freestanding (100)-oriented nonpolar Pbcn ZrO2 thin film with a thickness of 6 cation layers, indexed on a 5.0 × 5.6 × 5.2 Å cell, with 2 H2O taken up on each face per 29 Å² cell by LDA on r²SCAN+rVV10 geometries (remark: not checked against measurements; the Pbcn crystal isn't quite a minimum) -> formation energy relative to monoclinic P21/c bulk and gas-phase H2O at 0 K 72.8 meV per cation
freestanding HfO2 membrane with (010) faces and 6 cation layers, derived from the monoclinic P21/c polymorph, with 4 H2O taken up on each face per 26 Å² cell by one-shot HSE06 on r²SCAN+rVV10 orbitals and geometries (remark: not checked against measurements) -> formation energy relative to monoclinic P21/c bulk and gas-phase H2O at 0 K -216.6 meV per cation
freestanding Hf0.5Zr0.5O2 membrane with (-111) faces and 5 cation layers, derived from the monoclinic P21/c polymorph, Hf and Zr in alternate planes, with 6 H2O taken up on each face per 44 Å² cell by PBEsol on r²SCAN+rVV10 geometries (remark: not checked against measurements) -> formation energy relative to monoclinic P21/c bulk and gas-phase H2O at 0 K -283.3 meV per cation